Computed values

compound, case, theory, remark, binding energy of the reactant to the surface (negative if bound) [eV], ΔE (separated reactants → separated products) [eV], energy of the adsorbed products relative to the separated reactants [eV], energy required to desorb the volatile reaction product [eV]
α-cristobalite SiO2(101) with 4.9 Si-CH3 per nm², "etch step (*O)3Si(CH3) + H2O(g) → (*O)3Si(OH) + CH4(g) (H2O replacing CH3), 1.63 nm² cell", rev-vdW-DF2//r2SCAN+rVV10, not checked against measurements, -0.33, -1.10, -1.18, 0.08